Computed values

Within G0W0 with spin-orbit coupling, Ti(SO3)(SO4) in P3 is found to have a theoretical band gap of 4.5 eV.

In experiments on ZnSiP2 (I-42d), the band gap is 2.1 eV (chalcopyrite). Within HSE06+D3, chalcopyrite ZnSiP2 in I-42d, #122 is found to have a theoretical band gap of 1.9 eV.